Computed values

When Mg4Zr4Pd3Pt5 (Cm, #8) is calculated with LDA (remark: doubtful: it includes the strain energy of another functional's geometry), the energy of mixing from MgZrPd2 and MgZrPt2 in the P63/mmc structure is -14.86 meV/atom.